Computed values

K$_{3}$AlZrBr$_{10}$ [No. 160] was studied in diffusion Monte Carlo on cohesion (with LDA's fixed nodes, against r2SCAN), where its cohesive energy correction ΔE$_{coh}$ from diffusion quantum Monte Carlo equals 0.08 eV/atom.
Hg$_{4}$CdO$_{5}$ [No. 5] was studied in HSE06+D3, where its atomic volume equals 15 Å³/atom.
W2NiB2 [P4/mbm] was studied in r²SCAN, where its net magnetic moment μ equals 0.0 μB per atom.
Cs$_{2}$CdHfS$_{4}$ [No. 70] was studied in GGA-PBE, where its net magnetic moment μ equals 0.0 μB per atom.
Within r2SCAN+rVV10, Y2Ac3Te3 [P63/mcm] is found to have a net magnetic moment μ of 0.0 μB per atom.
W$_{2}$Mo$_{2}$N$_{3}$ [No. 160] was studied in GGA-PBEsol, where its atomic volume equals 11 Å³/atom.
Within r2SCAN+rVV10, Na$_{2}$V$_{4}$O$_{11}$ [No. 12] is found to have an atomic volume of 12 Å³/atom.
Mg3SbAs [C2/m] was studied in HSE06+D3, where its calculated energy gap equals 1.5 eV.
Within r²SCAN, ReFeSi [No. 63] is found to have a G of 157 GPa and an E of 398 GPa.
Na$_{2}$LiScO$_{2}$(N$_{3}$)$_{2}$ [No. 12] was studied in r2SCANh, where its calculated energy gap equals 4.5 eV.
Within vdW-DF-cx, vacancy-ordered double perovskite Rb$_{2}$SnBr$_{6}$ [No. 225] is found to have a formation energy of -1.2 eV/atom.
Li$_{2}$SiF$_{6}$ [No. 136] was studied in GGA-PBE, where its calculated energy gap equals 7.9 eV.